Calculated properties

Calculations on Mg2SiGeO6 (space group Amm2) (2 + 2 superlattice) with r2SCAN meta-GGA yield an orientationally averaged effective hole mass (harmonic average) of 2.014 mₑ.
With EAM (force field), we obtain for B2 Mo0.5W0.5 (1/1 superlattice) a polycrystalline shear modulus in the Voigt-Reuss-Hill approximation of 137.4 GPa, an E_Hill of 356.9 GPa, a Poisson's ratio (Voigt–Reuss–Hill average) of 0.299, a polycrystalline longitudinal sound velocity of 5.723 km s⁻¹, a polycrystalline transverse sound velocity of 3.067 km s⁻¹ and a Debye temperature (elastic) of 405.5 K.
With PET-OMat-S (machine-learned potential), we obtain for MoCo4Pt (space group F-43m) a formation energy of -0.04 eV/atom.
With r2SCAN-L, we obtain for Au3 Mo1 (space group I4/mmm) a N(E) within ~0.4 eV of EF of 0.745 states/eV per atom, a spin polarisation near the Fermi level of 22.45 % and a largest on-site spin moment of 1.057 Bohr magnetons.
With DFT (PBEsol), we obtain for CaCoRuSiGe (space group P4mm) (1 + 1 superlattice) a volume per atom of 16.1 Å³ per atom.
With DFT-LDA, we obtain for Ca6SnGeO2 (space group P4/mmm) (1 + 1 superlattice) (remark: doubtful: it includes the strain energy of another functional's geometry) a formation energy of -1.81 eV/atom.
With CHGNet 0.3.0 (machine-learned potential), we obtain for InCrFBrCl (space group Pmmm) (1 + 1 superlattice) (remark: doubtful: it relaxed to a cell whose proportions differ from the given one's by over 8%) a Debye temperature (elastic) of 170.4 K.
With DFT (PBEsol), we obtain for Ga1 Pd4 Zn1 Zr2 (space group P-3m1) (1/1 superlattice) a N(E) within ~0.4 eV of EF of 0.578 states/eV per atom.
With HSE06 hybrid DFT, we obtain for FePtCo2Mn4Pd4 (space group P1) (2 + 2 superlattice) (remark: not the ground state) a N(E) within ~0.4 eV of EF of 0.303 states/eV per atom, a spin polarisation near the Fermi level of -30.55 % and a largest on-site spin moment of 4.216 Bohr magnetons.
Calculations on ordered SnZn0.5Cd0.5Te2 (space group P3m1) (1/1 superlattice) with HSE06 hybrid DFT yield a theoretical band gap of 0.48 eV.
With PET-MAD-S 1.6 (machine-learned potential), we obtain for Au1 In3 Pt1 (space group P2/c) (2/2 superlattice) an incompressibility of 70 GPa.
With LAK, we obtain for Al1 Na2 Te4 Ti1 (space group P-3m1) (1/1 superlattice) a net magnetization of 0.13 Bohr magnetons per atom.
With r2SCAN meta-GGA, we obtain for VWBC (space group Pmm2) (2 + 2 superlattice) a volume per atom of 10.4 Å³ per atom.
With OFR2, we obtain for B8 aluminum phosphide a formation energy of -0.41 eV/atom. Experiment gives AlP (zinc blende, F-43m) a formation enthalpy of -167 kJ/mol (298 K).
With EAM (force field), we obtain for Co1 Fe1 Ni1 Pt1 (space group Pm) (2/2 superlattice) a volume per atom of 11.8 Å³ per atom.
With G0W0+BSE, we obtain for zirconium germanate (space group I4_1/amd) a 589 nm refractive index with excitonic contributions included of 2.063.
With HISS, we obtain for CsRhS2 (space group R-3m) a volume per atom of 22.0 Å³ per atom.
With HSE06 hybrid DFT, we obtain for Bi2 Sc3 Te1 (space group P-3m1) a N(E) within ~0.4 eV of EF of 0.355 states/eV per atom.
Calculations on BaSrMg2P2H2 (space group P3m1) (1 + 1 superlattice) with r2SCAN meta-GGA yield a formation energy of -0.95 eV/atom.
Calculations on P1 Ru1 S1 (space group P2_1/c) with mTASK yield an orientationally averaged effective hole mass (harmonic average) of 0.650 mₑ.
With MS-B86bl, we obtain for Cu1 Fe3 Ir4 (space group P4/mmm) (remark: not the ground state; doubtful: it includes the strain energy of another functional's geometry) a formation energy of 0.01 eV/atom.
With HSE06 hybrid DFT, we obtain for Nb2 Pd3 Pt3 (space group Pmmn) (2/2 superlattice) a volume per atom of 15.3 Å³ per atom.
Calculations on Au1 Cu1 Ga1 Ge1 La1 (space group Imm2) (1/1 superlattice) with HSE06 hybrid DFT yield a N(E) within ~0.4 eV of EF of 0.297 states/eV per atom.
With r2SCAN meta-GGA, we obtain for ordered Ba0.5Sr0.5NiZnSi2 (space group C222) a mass density of 5.348 g/cm^3, a mean nearest-neighbor separation of 2.608 angstrom, an a-axis lattice constant of 5.968 angstrom, a b-axis length of 10.21 angstrom, a unit-cell edge length c of 5.969 angstrom and an average bond length from Si to its 5 closest atoms of 2.483 angstrom.
With r2SCAN meta-GGA, we obtain for PdRu (space group P-6m2) (1 + 1 superlattice) a mass density of 12.18 g/cm^3, a mean nearest-neighbor separation of 2.708 angstrom, an a-axis lattice constant of 2.722 angstrom, a unit-cell edge length c of 4.411 angstrom, an average bond length from Ru to its 12 closest atoms of 2.715 angstrom and an average bond length from Pd to its 12 closest atoms of 2.715 angstrom.
With DFT (PBEsol), we obtain for Ag1 Ni1 (space group Cmmm) a mass density of 10.24 g/cm^3, a mean nearest-neighbor separation of 2.518 angstrom, an a-axis lattice constant of 5.608 angstrom, a b-axis length of 14.17 angstrom, a unit-cell edge length c of 2.720 angstrom and an average bond length from Ni to its 11 closest atoms of 2.580 angstrom.
With HSE06 hybrid DFT, we obtain for Pb1 S6 Sn1 Th2 (space group Pm) (1/1 superlattice) an average bond length from Sn to its 6 closest atoms of 2.931 angstrom and an average bond length from Pb to its 6 closest atoms of 2.962 angstrom.
With HSE06 hybrid DFT, we obtain for Mg1 O1 Sc2 (space group R-3m) a theoretical band gap of 0.00 eV.
With MACE-MPA-0 (machine-learned potential), we obtain for NbAu3Zn2 (space group P4/mmm) a formation energy of -0.18 eV/atom.
Calculations on LaYMnRh2 (space group Pmmn) (2 + 2 superlattice) with PET-OMat-S (machine-learned potential) yield an incompressibility of 80 GPa.
With DFT (PBEsol), we obtain for In4 La1 Rh2 Y1 (space group C2/m) (2/2 superlattice) a formation energy of -0.67 eV/atom.
With r2SCAN meta-GGA, we obtain for Ba2 O6 Pb1 Sn1 (space group P4/mmm) (2/2 superlattice) a mass density of 7.740 g/cm^3, a mean nearest-neighbor separation of 2.260 angstrom, an a-axis lattice constant of 4.211 angstrom, a unit-cell edge length c of 16.86 angstrom, an average bond length from Sn to its 6 closest atoms of 2.083 angstrom and an average bond length from Pb to its 6 closest atoms of 2.129 angstrom.